First-principles data

Task: estimate the SevenNet-0 (machine-learned potential) result for a neutral Ni antisite on the Fe site (Ni<sub>Fe</sub>) in hexagonal NiFe (space group P-6m2, No. 187) (36-atom supercell, Ni-rich conditions).
Answer: defect formation energy -0.06 eV

Q: What does PBEsol give for a neutral O vacancy (V<sub>O</sub>) (next to 2 Ge, 1 Mg and 1 Si) in monoclinic Mg<sub>2</sub>SiGeO<sub>6</sub> (space group Cm, No. 8) (30-atom supercell, elemental reference states) (remark: doubtful: it includes the strain energy of another functional's geometry)?
A: The defect formation energy is 4.42 eV.

Task: estimate the SevenNet-l3i5 (machine-learned potential) result for a neutral P antisite on the Mo site (P<sub>Mo</sub>) in trigonal MoNiP<sub>2</sub> (space group P-3m1, No. 164) ((0001) biaxial strain ε = +0.8% (indexed on the ordered crystal's axes), 36 atoms per cell, elemental reference states).
Answer: defect formation energy 1.30 eV

Q: What does PBE give for a neutral Ti antisite on the Zr site (Ti<sub>Zr</sub>) (8-fold site) in tetragonal HfZr<sub>2</sub>TiO<sub>8</sub> (space group I-4, No. 82) (24-atom supercell, elemental reference states) (remark: doubtful: it includes the strain energy of another functional's geometry)?
A: The defect formation energy is 2.11 eV.

Task: estimate the PET-MAD-S 1.6 (machine-learned potential) result for a neutral Ge vacancy (V<sub>Ge</sub>) in tetragonal WGe<sub>2</sub> (space group I4/mmm, No. 139) (48-atom supercell, W-rich conditions).
Answer: defect formation energy 0.89 eV

Task: estimate the r2SCAN result for a neutral B vacancy (V<sub>B</sub>) in rhombohedral RbBe<sub>2</sub>BO<sub>3</sub>F<sub>2</sub> (space group R32, No. 155) (36-atom supercell, elemental reference states).
Answer: defect formation energy 12.20 eV

Task: estimate the PBE result for a neutral In antisite on the Ga site (In<sub>Ga</sub>) (next to 3 As and 1 Sb) in triclinic In<sub>3</sub>Ga<sub>3</sub>As<sub>4</sub>Sb<sub>2</sub> (space group P1, No. 1) (24-atom supercell, elemental reference states) (remark: doubtful: it includes the strain energy of another functional's geometry).
Answer: defect formation energy 0.28 eV

Q: What does PBE give for a neutral Si antisite on the Mg site (Si<sub>Mg</sub>) in monoclinic MgB<sub>2</sub>Si<sub>2</sub> (space group P2<sub>1</sub>/c, No. 14) (30-atom supercell, elemental reference states) (remark: doubtful: it includes the strain energy of another functional's geometry)?
A: The defect formation energy is 0.66 eV.

Q: What does PBE+D3(BJ) give for a neutral Hf interstitial in HfZrSnS6 (space group P3m1) (36-atom cell, from the pure elements)?
A: The defect formation energy is -2.27 eV.

Q: What does PBEsol give for a neutral Mo vacancy (V<sub>Mo</sub>) (site 2 of 2) in tetragonal CaPbMo<sub>2</sub>O<sub>8</sub> (space group I-4, No. 82) (24-atom supercell, elemental reference states)?
A: The defect formation energy is 14.76 eV.

Q: What does PBEsol give for a neutral O vacancy (V<sub>O</sub>) (site 3 of 3) in monoclinic ordered Ge<sub>0.25</sub>Si<sub>0.75</sub>O<sub>2</sub> (space group C2/m, No. 12) (36-atom supercell, elemental reference states)?
A: The defect formation energy is 5.40 eV.

Q: What does LDA give for a neutral Te vacancy (V<sub>Te</sub>) (next to 6 Ge) in trigonal ScGe<sub>2</sub>SbTe<sub>5</sub> (space group P3m1, No. 156) (36-atom supercell, elemental reference states)?
A: The defect formation energy is 2.68 eV.